Computed values

When AlBSb2 (R3m, no. 160) is calculated with LDA, the atomic volume is 22.8 Å³ per atom.